Simulation summary

Within RPBE//rev-vdW-DF2, the formation of Ta(CH₃O)₃N* and CH₃OH* from Ta(CH₃O)₄N* and H* on the nitrogen-terminated (10-11) facet of ε-TaN (remark: the saddle is only one stage's, and another may be higher; a lower path, on which other bonds change too, may exist; a much lower path may exist; DFT didn't follow the whole path) is found to have an activation barrier from the separately adsorbed reactants of 1.90 eV. Within RPBE//rev-vdW-DF2, NH₃* + O* → NH₂* + OH* on RuAl(110) (Al/Ru termination) (remark: the barrier may be too low, as DFT didn't follow the whole path) is found to have an activation barrier from the separately adsorbed reactants of 1.16 eV.